Calculated properties

* Ta2N (space group P-3m1), freestanding (10-10) thin film (t = 1.24 nm), atomic layers: 14, termination: Ta on both faces, as-cut spacing to next Ta layer: 0.89 Å, temperature: 300 K, transport direction: [1-210]: PBEsol + non-self-consistent spin-orbit coupling on rescaled r2SCAN geometries (remark: not checked against measurements; functionals differ widely on its moments) width-normalized ballistic conductance 9.75 G₀/nm, ballistic conductance per unit cross-sectional area 0.611 ×10¹⁵ S/m², (G_bal/A)/(G_bal/A)_bulk 0.932, relative conductivity σ/σ_bulk (constant-τ approximation, same τ for both) 0.446
* Ru (space group P63/mmc), freestanding (11-20) thin film (t = 0.68 nm), 5 atomic planes, ordered array of 5 N adatoms per nm² on the upper surface, at 300 K, current flow in the [0001] direction: DFT-r2SCAN (remark: not checked against measurements; magnetic here, unlike the bulk, perhaps spuriously; functionals differ widely on its moments) width-normalized ballistic conductance 8.49 G₀/nm, ballistic conductance per unit cross-sectional area 0.971 ×10¹⁵ S/m², (G_bal/A)/(G_bal/A)_bulk 0.578, relative conductivity σ/σ_bulk (constant-τ approximation, same τ for both) 0.224, G↑/(G↑ + G↓) in the ballistic limit (↑ = majority spin) 55 %, fraction of the adsorbate-free film's ballistic conductance along the same lattice direction 0.875
* Ru2Al3 (space group I4/mmm), freestanding (001) thin film (t = 2.14 nm), 15-atomic-layer slab, both surfaces Al-terminated, unrelaxed spacing of 1.26 Å to the subsurface Ru layer, T = 300 K, transport along [010]: PBEsol + non-self-consistent spin-orbit coupling on rescaled r2SCAN geometries (remark: not checked against measurements) G_ball/W (ΔE_F = -0.2 eV) 15.9 G₀/nm, G_ball/W (ΔE_F = -0.1 eV) 14.4 G₀/nm, G_ball/W (ΔE_F = +0.1 eV) 12.7 G₀/nm, G_ball/W (ΔE_F = +0.2 eV) 11.9 G₀/nm
* Al3Ir (space group P63/mmc), freestanding (11-20) thin film (t = 1.07 nm), 5-monolayer film, J ∥ [1-100], 300 K: PBEsol + non-self-consistent spin-orbit coupling on rescaled r2SCAN geometries (remark: not checked against measurements) G_ball/W (ΔE_F = -0.2 eV) 4.66 G₀/nm, G_ball/W (ΔE_F = -0.1 eV) 4.61 G₀/nm, G_ball/W (ΔE_F = +0.1 eV) 4.64 G₀/nm, G_ball/W (ΔE_F = +0.2 eV) 4.76 G₀/nm
* OsSi (space group Pm-3m), freestanding (110) thin film (t = 1.25 nm), 6-monolayer film, J ∥ [1-10], 300 K: DFT-r2SCAN (remark: not checked against measurements) width-normalized ballistic conductance 8.12 G₀/nm, ballistic conductance per unit cross-sectional area 0.504 ×10¹⁵ S/m², (G_bal/A)/(G_bal/A)_bulk 1.10, relative conductivity σ/σ_bulk (constant-τ approximation, same τ for both) 0.580
* TiSi2 (space group Cmcm), freestanding (110) thin film (t = 1.14 nm), atomic layers: 20, termination: Si on both faces, as-cut spacing to next Si layer: 0.40 Å, temperature: 300 K, transport direction: [1-10]: DFT-r2SCAN (remark: not checked against measurements) width-normalized ballistic conductance 3.62 G₀/nm, ballistic conductance per unit cross-sectional area 0.247 ×10¹⁵ S/m², (G_bal/A)/(G_bal/A)_bulk 1.04, relative conductivity σ/σ_bulk (constant-τ approximation, same τ for both) 0.667
* RuSi (space group Pm-3m), freestanding (110) thin film (t = 1.86 nm), 9-monolayer film, J ∥ [001], 300 K: PBEsol + non-self-consistent spin-orbit coupling on rescaled r2SCAN geometries (remark: not checked against measurements) G_ball/W (ΔE_F = -0.2 eV) 15.1 G₀/nm, G_ball/W (ΔE_F = -0.1 eV) 15.6 G₀/nm, G_ball/W (ΔE_F = +0.1 eV) 14.9 G₀/nm, G_ball/W (ΔE_F = +0.2 eV) 13.9 G₀/nm
* Pt (space group Fm-3m), free-standing 1.13 nm thick (111) film, 5 atomic layers, with 7.5 H atoms/nm² adsorbed in an ordered layer on the top face, 300 K, current along [10-1]: DFT-PBEsol (remark: not checked against measurements) width-normalized ballistic conductance 25.0 G₀/nm, ballistic conductance per unit cross-sectional area 1.71 ×10¹⁵ S/m², (G_bal/A)/(G_bal/A)_bulk 0.802, relative conductivity σ/σ_bulk (constant-τ approximation, same τ for both) 0.517, fraction of the adsorbate-free film's ballistic conductance along the same lattice direction 0.869
* ScAl (space group Pm-3m), freestanding (110) thin film (t = 0.24 nm), 1-atomic-layer slab, [1-10] transport direction, 300 K: DFT-r2SCAN (remark: not checked against measurements; the relaxation wasn't fully converged; magnetic here, unlike the bulk, perhaps spuriously) G_ball/W (ΔE_F = -0.2 eV) 2.74 G₀/nm, G_ball/W (ΔE_F = -0.1 eV) 2.24 G₀/nm, G_ball/W (ΔE_F = +0.1 eV) 1.79 G₀/nm, G_ball/W (ΔE_F = +0.2 eV) 1.50 G₀/nm
* Mo3Al (space group Pm-3n), free-standing 1.18 nm thick (100) film, 9 atomic layers, both faces Al/Mo-terminated, 300 K, current along the less conductive in-plane <100> axis: PBEsol on rescaled r2SCAN geometries (remark: not checked against measurements) width-normalized ballistic conductance 8.95 G₀/nm, ballistic conductance per unit cross-sectional area 0.593 ×10¹⁵ S/m², (G_bal/A)/(G_bal/A)_bulk 1.07, relative conductivity σ/σ_bulk (constant-τ approximation, same τ for both) 0.735
* Nb3Al (space group Pm-3n), free-standing 1.76 nm thick (100) film, 13 atomic layers, both faces Al/Nb-terminated, 300 K, current along the more conductive in-plane <100> axis: RPBE on rescaled r2SCAN geometries (remark: not checked against measurements; functionals differ widely on its moments) G_ball/W (ΔE_F = -0.2 eV) 10.5 G₀/nm, G_ball/W (ΔE_F = -0.1 eV) 9.44 G₀/nm, G_ball/W (ΔE_F = +0.1 eV) 9.71 G₀/nm, G_ball/W (ΔE_F = +0.2 eV) 10.1 G₀/nm
* NbAs (space group I41md), free-standing 0.69 nm thick (100) film, 4 atomic layers, with 2.4 O atoms/nm² adsorbed in an ordered layer on the top face, 300 K, current along [001]: DFT-r2SCAN (remark: not checked against measurements; a slightly lower magnetic state may exist) width-normalized ballistic conductance 1.30 G₀/nm, ballistic conductance per unit cross-sectional area 0.145 ×10¹⁵ S/m², (G_bal/A)/(G_bal/A)_bulk 6.99, relative conductivity σ/σ_bulk (constant-τ approximation, same τ for both) 4.65